First-principles data

Formula, Space group, Method, Orientationally averaged effective hole mass (harmonic average) [m0]
Ga3PAs2, "Cmc21, No. 36", DFT (PBEsol), 0.147
ScAlO3 (scandium aluminum oxide), "Pm-3m, No. 221", DFT-LDA, 0.623